According to DFT-r2SCAN, PdAu2Sn6 (C2/m) has a Pd 4d electron count per atom (filled states) of 9.3, a DOS-weighted average of E − EF over occupied Pd 4d states of -3.74 eV, an Au 5d electron count per atom (filled states) of 9.6, a DOS-weighted average of E − EF over occupied Au 5d states of -5.31 eV, a Sn 5s electron count per atom (filled states) of 1.6 and a DOS-weighted average of E − EF over occupied Sn 5s states of -7.24 eV.
At the DFT-r2SCAN level, SrPd4Al6 (P-6m2, no. 187) shows a Pd 4d electron count per atom (filled states) of 9.4, a DOS-weighted average of E − EF over occupied Pd 4d states of -3.86 eV, an Al 3p electron count per atom (filled states) of 2.2 and a DOS-weighted average of E − EF over occupied Al 3p states of -3.44 eV.